Q: What does r²SCAN give for the Ca-Cu-Cd compound CaCu₄Cd in F-43m, #216 (using the CaCu₄In cell parameters)?
A: The mean distance to the nearest neighbour is 2.676 Å and the mean distance from the Cd site to its 16 nearest neighbours is 3.011 Å.

Task: estimate the PBEsol result for the Ir-Rh-Pt compound IrRhPt₁₀ in I4/mmm, #139.
Answer: volume 14.8 Å³/atom